Simulation summary

crystal, space group, functional, remark, top zone-centre optical mode [cm⁻¹]
InB6N4P3, Imm2, PET-OMat-S (machine-learned potential), without LO-TO splitting, 931
LaAu2O4, I41/a, SevenNet-l3i5 (machine-learned potential), without LO-TO splitting, 497